1. BiP$_2$O$_6$F (P2$_1$, no. 4): r²SCAN+rVV10 mass density 4.48 g/cc, decomposition energy (negative if stable) 50 meV per atom, E$_{coh}$ per atom 4.98 eV atom⁻¹